Computed values

Compound  Space group  Case  Theory  Net magnetic moment [μB/atom]
Cr2InGaO6  Pm  at the lattice parameters of Mo2InGaO6  r²SCAN  0.60